Computed values

Task: estimate the PBEsol result for Sn$_3$Pt$_2$ (0001) (#194) (19.5 Å thick).
Answer: surface energy 0.89 J/m²

Q: What does WC give for beta-cobalt monoaluminide (110) (9.9 Å thick) (remark: doubtful: it includes the strain energy of another functional's geometry)?
A: The surface energy is 2.35 J/m².

Q: What does PBEsol give for ZnCdSeTe (11$\bar{2}$0) (#160) (4.3 Å thick)?
A: The surface energy is 0.28 J/m².

Task: estimate the PBEsol result for TiZrSi$_2$ (010) (#26) (10.3 Å thick).
Answer: surface energy 2.53 J/m²